Computed values

1. C10H10F6BrN2P (#12): r²SCAN+rVV10+SOC (remark: doubtful) electron effective mass 2.78 mₑ
2. Ta3W2Co (#65): EAM (force field) isotropic shear modulus μ (Hill approximation) 80.76 GPa, isotropic Young's modulus in the Voigt–Reuss–Hill (VRH) scheme 213.3 GPa, Poisson's ratio (Voigt–Reuss–Hill average) 0.320, polycrystalline longitudinal elastic wave velocity vl 4.287 km/s, aggregate shear-wave velocity VS 2.204 km/s, Debye temperature ΘD from the average sound velocity 290.8 K